DFT results

| formula | case | method | remark | result |
|---|---|---|---|---|
| amorphous-phase Na2Si2O5 | one H2 molecule, at one cell's bottleneck, in a ring of 2 Na, 4 Si and 6 O atoms, centred 2.25 Å from the nearest atom of the undisturbed glass, closest contact H to O 2.10 Å | r2SCAN on r2SCAN+rVV10 geometries | not checked against measurements; a learned potential made the glass; one of the path's saddles is unconfirmed, so the barrier may be too low | permeation energy barrier ΔE_perm (top of the easiest pathway through the glass, with the free gas as zero) 0.51 eV; migration barrier from the lowest-energy site to the highest saddle point on the most favorable path through the glass 0.61 eV |
| amorphous-phase TiSi2O6 | one triplet O2 molecule, at one cell's bottleneck, in a ring of 3 Ti, 4 Si and 7 O atoms, centred 1.98 Å from the nearest atom of the undisturbed glass, closest contact O to O 2.39 Å | r2SCAN on r2SCAN+rVV10 geometries | not checked against measurements; a learned potential made the glass; the search can miss sites where the gas takes an electron or reacts | permeation energy barrier ΔE_perm (top of the easiest pathway through the glass, with the free gas as zero) 0.76 eV; migration barrier from the lowest-energy site to the highest saddle point on the most favorable path through the glass 0.89 eV |
| hydrogenated amorphous silicon, with 10% H (modelled as H12Si108) | one Kr atom, at one cell's bottleneck, in a ring of 11 Si atoms, centred 0.69 Å from the nearest atom of the undisturbed glass, closest contact Kr to H 2.38 Å | rev-vdW-DF2 on r2SCAN+rVV10 geometries | not checked against measurements; a learned potential made the glass | permeation energy barrier ΔE_perm (top of the easiest pathway through the glass, with the free gas as zero) 3.46 eV; migration barrier from the lowest-energy site to the highest saddle point on the most favorable path through the glass 2.69 eV |
| amorphous LaAlO3 | one Kr atom | r2SCAN on r2SCAN+rVV10 geometries | not checked against measurements; a learned potential made the glass; in some cells a lower path may be missing, or what the saddle joins is unconfirmed, or the barrier is only a lower bound for its path | median Ea for permeation (highest transition state on the easiest route through the glass vs. the free gas, n = 5 cells) 4.83 eV |
| amorphous-phase Sc2O3 | one N2 molecule, at one cell's bottleneck, in a ring of 5 Sc and 5 O atoms, centred 1.63 Å from the nearest atom of the undisturbed glass, closest contact N to O 2.22 Å | r2SCAN+rVV10 | not checked against measurements; a learned potential made the glass; bonds of the glass change; for the intact gas, which may also react with the glass; a lower path may be missing | permeation energy barrier ΔE_perm (top of the easiest pathway through the glass, with the free gas as zero) 4.59 eV; migration barrier from the lowest-energy site to the highest saddle point on the most favorable path through the glass 2.79 eV; permeation-barrier zero-point correction ΔE_ZPE 0.06 eV |
| amorphous-phase La2Si2O7 | one Ne atom, at one cell's bottleneck, in a ring of 3 La, 1 Si and 4 O atoms, centred 1.3 Å from the nearest atom of the undisturbed glass, closest contact Ne to O 2.42 Å | r2SCAN on r2SCAN+rVV10 geometries | not checked against measurements; a learned potential made the glass; bonds of the glass change | permeation energy barrier ΔE_perm (top of the easiest pathway through the glass, with the free gas as zero) 1.51 eV |
| amorphous-phase Hf2Si2O5N2 | one He atom, at one cell's bottleneck, in a ring of 2 Hf, 2 Si, 2 N and 2 O atoms, centred 1.84 Å from the nearest atom of the undisturbed glass, closest contact He to O 2.06 Å | r2SCAN+rVV10 | not checked against measurements; a learned potential made the glass | permeation energy barrier ΔE_perm (top of the easiest pathway through the glass, with the free gas as zero) 1.64 eV; permeation-barrier zero-point correction ΔE_ZPE 0.09 eV |
| amorphous ZrSiO4 | one H2O molecule, at one cell's bottleneck, in a ring of 4 Zr, 2 Si and 6 O atoms, centred 2.03 Å from the nearest atom of the undisturbed glass, closest contact H to O 1.63 Å | PBE0-D3(BJ) on r2SCAN+rVV10 geometries | not checked against measurements; a learned potential made the glass; for the intact gas, which may also react with the glass; a lower path may be missing | permeation energy barrier ΔE_perm (top of the easiest pathway through the glass, with the free gas as zero) 0.97 eV; migration barrier from the lowest-energy site to the highest saddle point on the most favorable path through the glass 2.24 eV |
| silicon-rich hydrogenated amorphous silicon nitride (SiN:H) with 13% H (modelled as Si52N56H16) | one He atom | r2SCAN on r2SCAN+rVV10 geometries | not checked against measurements; the glass is a bond-switching model | median Ea for permeation (highest transition state on the easiest route through the glass vs. the free gas, n = 5 cells) 1.33 eV; activation energy for diffusion, from the most stable site to the top of the easiest path through the glass (median of 5 cells) 1.23 eV |
| amorphous-phase GeS2 | one HCl molecule, bottleneck geometry for a single cell: centre to nearest atom of the empty glass 2.37 Å, shortest guest–glass separation H···S 2.01 Å | r2SCAN+rVV10 | not checked against measurements; a learned potential made the glass; for the intact gas, which may also react with the glass | permeation energy barrier ΔE_perm (top of the easiest pathway through the glass, with the free gas as zero) 0.33 eV; migration barrier from the lowest-energy site to the highest saddle point on the most favorable path through the glass 0.69 eV; permeation-barrier zero-point correction ΔE_ZPE 0.04 eV |
| amorphous-phase Ta3N5 | one Ar atom, at one cell's bottleneck, in a ring of 5 Ta and 5 N atoms, centred 0.77 Å from the nearest atom of the undisturbed glass, closest contact Ar to N 2.65 Å | r2SCAN+rVV10 | not checked against measurements; a learned potential made the glass; bonds of the glass change; a lower path may be missing | permeation energy barrier ΔE_perm (top of the easiest pathway through the glass, with the free gas as zero) 6.64 eV; migration barrier from the lowest-energy site to the highest saddle point on the most favorable path through the glass 5.24 eV; permeation-barrier zero-point correction ΔE_ZPE 0.03 eV |
| hydrogenated amorphous SiCN with 21 atomic percent hydrogen (simulated as Si46N32C26H28) | one Xe atom, at one cell's bottleneck, in a ring of 10 Si, 6 C and 4 N atoms, centred 1.83 Å from the nearest atom of the undisturbed glass, closest contact Xe to H 2.49 Å | r2SCAN+rVV10 | not checked against measurements; the glass is a bond-switching model | permeation energy barrier ΔE_perm (top of the easiest pathway through the glass, with the free gas as zero) 1.62 eV; permeation-barrier zero-point correction ΔE_ZPE 0.01 eV |